DFT results

Within GGA-PBEsol, tetragonal indium antimonate (No. 83) is found to have a net spin moment of 0.0 Bohr magnetons per atom.

hexagonal Ba7H12F2 (No. 174) was studied in r²SCAN, where its net spin moment equals 0.0 Bohr magnetons per atom.

hexagonal ZrPtIn (No. 190) was studied in r²SCAN, where its net spin moment equals 0.0 Bohr magnetons per atom.

Within r²SCAN, triclinic La2Y68Th3Mo11O144 (No. 1) is found to have a net spin moment of 0.0 Bohr magnetons per atom.

Within HSE, tetragonal NaBa4Cu3S4F4 (No. 111) is found to have a net spin moment of 0.0 Bohr magnetons per atom.

HfTa4C5 (I4/m) was studied in r²SCAN, where its net spin moment equals 0.0 Bohr magnetons per atom.

rhombohedral AuHg (No. 166) was studied in r²SCAN, where its net spin moment equals 0.0 Bohr magnetons per atom.

Within r²SCAN, hexagonal NaMg2Hf2Ta (No. 187) is found to have a net spin moment of 0.0 Bohr magnetons per atom.

Within r2SCAN+U, orthorhombic Co2Ge3TaO12 (No. 35) is found to have a net spin moment of 0.0 Bohr magnetons per atom.

Within BEEF-vdW, cubic MgIr2Si (No. 225) is found to have a net spin moment of 0.0 Bohr magnetons per atom.

monoclinic Sr3AlN3 (No. 12) was studied in r2SCAN+rVV10, where its net spin moment equals 0.0 Bohr magnetons per atom.

Within r²SCAN, tetragonal Bi2Ge4O11 (No. 84) is found to have a net spin moment of 0.0 Bohr magnetons per atom.

hexagonal InAlO3 (No. 194) was studied in r2SCANh, where its net spin moment equals 0.0 Bohr magnetons per atom.

Within r²SCAN, hexagonal Ta4Ga2C3 (No. 194) is found to have a net spin moment of 0.0 Bohr magnetons per atom.

Within r2SCAN+rVV10, orthorhombic CsK2Mg3F9 (No. 63) is found to have a net spin moment of 0.0 Bohr magnetons per atom.

Within r²SCAN, Ti4Fe6CoAl (P-3m1) is found to have a net spin moment of 0.8 Bohr magnetons per atom.

Within r²SCAN, cubic YCo2Ga (No. 225) is found to have a net spin moment of 0.0 Bohr magnetons per atom.

Within GGA-PBEsol, tetragonal Ac3Ni4Rh2B6C3 (No. 139) is found to have a net spin moment of 0.0 Bohr magnetons per atom.

rhombohedral GaTaO3 (No. 160) was studied in HSE, where its net spin moment equals 0.0 Bohr magnetons per atom.

Within r2SCAN+rVV10, monoclinic Cd2Sn2SbAs3 (No. 5) is found to have a net spin moment of 0.0 Bohr magnetons per atom.

monoclinic LiNb6O12 (No. 14) was studied in r2SCANh (remark: the magnetic order is undecided), where its net spin moment equals 0.0 Bohr magnetons per atom.

orthorhombic Mg10Ni3O16 (No. 59) was studied in HSE, where its net spin moment equals 0.0 Bohr magnetons per atom.

Within r²SCAN, V3Si (P42/n) is found to have a net spin moment of 0.0 Bohr magnetons per atom.

Co3NiBe4 (Im-3m) was studied in r²SCAN (remark: the magnetic order is undecided), where its net spin moment equals 0.0 Bohr magnetons per atom.

rhombohedral Ni12Zn3GaN3 (No. 166) was studied in r²SCAN (remark: the magnetic order is undecided), where its net spin moment equals 0.0 Bohr magnetons per atom.

Within r²SCAN, Ti2PbO (Cmcm) is found to have a net spin moment of 0.0 Bohr magnetons per atom.

Within r²SCAN, petedunnite (CaZnSi2O6) is found to have a net spin moment of 0.0 Bohr magnetons per atom.

orthorhombic Be2Ti3O8 (No. 64) was studied in r²SCAN, where its net spin moment equals 0.0 Bohr magnetons per atom.

K2Ge2SiO7 (P21) was studied in r²SCAN, where its net spin moment equals 0.0 Bohr magnetons per atom.

orthorhombic Mg2CdTeSe2 (No. 36) was studied in r2SCAN+rVV10, where its net spin moment equals 0.0 Bohr magnetons per atom.

Within r²SCAN, Sc4InN5 (I4/m) is found to have a net spin moment of 0.0 Bohr magnetons per atom.

Within r²SCAN, monoclinic Mg3Mn2Ti5N10 (No. 8) is found to have a net spin moment of 0.0 Bohr magnetons per atom.